Computed values

When a substitutional O impurity at the P site paired with a substitutional O impurity at the P site in cubic InP (F-43m) (charge 0, atom: P with 4 In at 2.54 to 2.74 Å, 4.3 Å from the defect) is calculated with r²SCAN, the net Bader charge on P in the ground state is -0.84 e and the Δq_Bader(P) relative to the pristine bulk is -0.02 e.